DFT results

Ag1 Au1 Cu1 Pd1 (P4mm, No. 99) by PBEsol => N(E) within ~0.2 eV of EF 0.319 states/eV per atom, avg. Fermi velocity vF 8.520 10⁵ m/s
Mg2 Mn1 Se3 (Imm2, No. 44) by PBEsol (remark: not the ground state) => Debye temperature from elastic wave velocities 223.8 K
KMgCuS2 (P2/c), neutral Mg vacancy, 40-atom cell, from the pure elements by LDA (remark: doubtful: it includes the strain energy of another functional's geometry) => energy of formation 4.78 eV
chalcopyrite-type zinc tin antimonide, Ta on the Sn site, site fraction 1/8 by r2SCAN+D3(BJ)-ATM => substitution energy E_sub 2.19 eV
Mn4 Nb1 P2 (P4_2/mnm, No. 136) by HSE06 => N(E) within ~0.4 eV of EF 0.588 states/eV per atom
nickel(II) telluride (NiTe) (R3m, No. 160), nanosheet, layer number N = 1 by HSE06+D3(BJ) => N(E) within ~0.2 eV of EF 0.638 states/eV per atom
Ca4 Ge1 S3 Te2 (C2, No. 5) by HSE06 => calculated electronic band gap 2.53 eV
K1 Li1 O2 Zn1 (C2/m, No. 12), Fe on the Zn site, site fraction 1/6 by r2SCAN+rVV10 => substitution energy E_sub 0.93 eV
Ag2 In2 S5 Zn1 (Cm, No. 8), (010) surface plane, slab thickness = 6.0 Å by PET-OMAD-S (machine-learned potential) => surface energy σ 0.51 J/m2
S3 Se3 Sn4 Te2 (Pm, No. 6), P on the S site (site 3 of 3), site fraction 1/6 by rVV10 => N(E) within ~0.4 eV of EF 0.325 states/eV per atom
PbGeSi14C4 (P1) by PBEsol (remark: doubtful: it relaxed to a cell whose proportions differ from the given one's by over 8%) => atomic volume 16.6 Å3/atom
Cd5 S1 Se3 Te1 (R3m, No. 160), (11-20) surface plane, slab thickness = 8.6 Å by r²SCAN => conduction band minimum below the vacuum level 4.12 eV
Ga1 In2 P2 Sb1 (Cm, No. 8) by PBEsol (remark: doubtful: it relaxed to a cell whose proportions differ from the given one's by over 8%) => atomic volume 26.2 Å3/atom
O5 Sr1 Ti1 V1 (C2/c, No. 15), Ba on the Sr site, site fraction 1/4 by r²SCAN (remark: doubtful: the cells may differ in a second way, such as a distortion that only some of them made, so their differences needn't come from the stated change) => substitution energy E_sub 0.16 eV
Lu2Si2O7 (P21/m), neutral O vacancy (site 3 of 5), 44-atom cell, from the pure elements by r²SCAN => energy of formation 5.92 eV
Pd5 Se2 (C2/c, No. 15) by optB88-vdW (remark: doubtful: it includes the strain energy of another functional's geometry) => formation energy -0.07 eV atom⁻¹
Fe1 Ni6 (R-3, No. 148), (10-11) surface plane, slab thickness = 8.2 Å by HLE17 => work function Φ 4.81 eV
Zn2GeTe4 (I-42m) by HSE06 => calculated electronic band gap 1.35 eV
B2 W3 (P4/mbm, No. 127), (101) surface plane, slab thickness = 5.6 Å by r²SCAN => work function Φ 4.18 eV
Co1 Pt5 (Cmmm, No. 65) by PBEsol => N(E) within ~0.2 eV of EF 1.312 states/eV per atom, spin polarisation near the Fermi level -31.07 %, max. atomic spin moment ms 2.071 Bohr magnetons
Al1 Hf2 Ni4 Zn1 (P-3m1, No. 164) by LDA => N(E) within ~0.4 eV of EF 0.600 states/eV per atom
ordered InP0.375As0.625 (R3m, No. 160), neutral missing P atom (site 2 of 3), pure-element reservoirs, 48-atom supercell by SevenNet-l3i5 (machine-learned potential) => energy of formation 2.09 eV
Ba3 O9 Sc1 Ti2 (P-3m1, No. 164), neutral missing Ba atom (site 1 of 2), pure-element reservoirs, 30-atom supercell by vdW-DF2 (remark: doubtful: it includes the strain energy of another functional's geometry) => energy of formation 9.61 eV
Al3 Ga2 N3 P2 (R3m, No. 160), Si on the P site (next to 1 Al and 3 Ga), site fraction 1/8 by r2SCAN+SOC (remark: doubtful) => substitution energy E_sub 1.79 eV
Al6As5P (Cm) by PBEsol => orientationally averaged electronic relative permittivity εr,∞ 9.329, orientationally averaged refractive index in the long-wavelength limit 3.054
InSeO3F (P-1), (001) surface, 13.0 Å film by r²SCAN => conduction band minimum below the vacuum level 3.66 eV
tetradymite-type Sb2SeTe2 (R-3m), Mo substituting for Sb, 1 in 14 by rVV10 => substitution energy E_sub 0.81 eV
Cl6 Li2 Mn1 Pb1 (R-3, No. 148) by HISS => electron effective mass 1.10 m_e
Cu1 In1 Y4 (P2_1/m, No. 11), (001) surface plane, slab thickness = 8.4 Å by HSE06 (remark: doubtful: it includes the strain energy of another functional's geometry) => surface energy σ 1.21 J/m2
ordered Hg0.4Zn0.6Se (Cm, No. 8), Ga on the Zn site (site 1 of 3), site fraction 1/9 by PBEsol (remark: doubtful) => substitution energy E_sub 0.82 eV
As2 Ca1 Co1 Ru1 (I-4m2, No. 119), (100) surface plane, slab thickness = 5.9 Å by HSE12s (remark: doubtful: it includes the strain energy of another functional's geometry) => surface energy σ 1.48 J/m2
TaWSe2Te2 (P3m1), As substituting for Se (site 2 of 4), 1 in 12 by r2SCAN+rVV10+SOC => N(E) within ~0.4 eV of EF 0.370 states/eV per atom